| crystal | case | method | remark | electron barrier (interface that the polarization points away from) [eV] | electron barrier (interface that the polarization points toward) [eV] | hole barrier (interface that the polarization points away from) [eV] | hole barrier (interface that the polarization points toward) [eV] |
|---|---|---|---|---|---|---|---|
| RuO₂/o-Hf₀.₅Zr₀.₅O₂/RuO₂ stack in short circuit ((001)-oriented Pca2_1 film, O-terminated (100) electrodes) | 8 cation planes thick, ordered alloy, rutile RuO2 strained to fit the film, abrupt single-domain model, polarization counted from cubic fluorite, with 1 O removed for each outermost cation at its top interface, polarized toward the top interface | PBEsol on r²SCAN+rVV10 geometries | the same calculation in HSE06 missed its lab check; an electrode reconstructed | 3.05 | 2.04 | 1.01 | 2.01 |